B2 TiFe ((001)-plane biaxial strain: +3.6%) was studied in DFT-PBE, where its mean magnitude of the group velocity on the Fermi surface equals 3.825 10⁵ m/s, its E(ε) − E(0) equals 43.15 meV per atom and its mean in-plane stress σ∥ (positive = tensile) equals 13.82 GPa.
Within MACE-MPA-0 (machine-learned potential), trigonal GaAlPSb in P3m1 (under +3.38% shear between [1-100] and [0001]) is found to have a minimum optical phonon frequency ω_min at the Γ point (imaginary modes negative) of 64.42 cm-1.
ferroelectric lithium tantalate ((0001)-plane biaxial strain: +1%) was studied in DFT-PBE, where its E(ε) − E(0) equals 1.265 meV per atom and its mean in-plane stress σ∥ (positive = tensile) equals 2.179 GPa.
Within DFT-PBEsol, orthorhombic Hf3SiO8 in Fmm2 (constrained to the Hf3TiO8 lattice) is found to have a calculated smallest valence-to-conduction band gap at the same k-point of 4.595 eV.
Within DFT-HSE06, an atomically thin sheet of molybdenum ditelluride (MoTe2) (remark: doubtful: this k-mesh is coarse for a metal) is found to have a work function of 4.6 eV.
Within HSEsol, In2ScAlN4 in Pm is found to have a calculated smallest valence-to-conduction band gap at the same k-point of 2.021 eV.
trigonal Sc2AlN3 in P-3m1 (uniaxial [1-100] strain of +2%) was studied in MACE-MPA-0 (machine-learned potential) (remark: without LO-TO splitting), where its highest phonon wavenumber at q = 0 (without LO–TO splitting) equals 676 cm-1.
orthorhombic TaNbP2 in Imm2 (uniaxial [100] strain of +1%) was studied in MACE-MPA-0 (machine-learned potential), where its minimum optical phonon frequency ω_min at the Γ point (imaginary modes negative) equals 119.9 cm-1.
orthorhombic SrH4O3 in Pmc2_1 ((100)-plane biaxial strain: +1.6%) was studied in PBE+D3(BJ) (remark: doubtful), where its hole effective mass mh* harmonically averaged over directions equals 3.528 m_0.
hexagonal LaKO2 in P6_3/mmc (under 1 GPa pressure) was studied in DFT-PBEsol, where its calculated smallest valence-to-conduction band gap at the same k-point equals 1.453 eV.
orthorhombic In2BSb3 in Imm2 (uniaxial [001] strain of -2.4%) was studied in DFT-PBEsol, where its mean atomic volume equals 28 Å3/atom.
trigonal MoSeTe in P3m1 was studied in DFT (LDA) (remark: doubtful: it includes the strain energy of another functional's geometry), where its formation energy from the elements equals -0.5 eV/atom.